Simulation summary

transition-state theory on r2SCAN+rVV10 gives the etch step (*Si)3SiF + H(g) → (*Si)2SiHF + *Si• (H• breaking the Si-Si back bond) on Si(111), with one F on each top Si atom (1.15 nm² cell) (remark: this method missed its lab check on barriers; semilocal DFT tends to lower or remove radicals' barriers; the saddle may be that of another motion) a log10(rate/s⁻¹) per free site, from the gas at 1 Torr and 25 °C of 5.5, a log10(rate/s⁻¹) per free site, from the gas at 1 Torr and 250 °C of 5.4 and a log10(rate/s⁻¹) per free site, from the gas at 1 Torr and 600 °C of 5.4.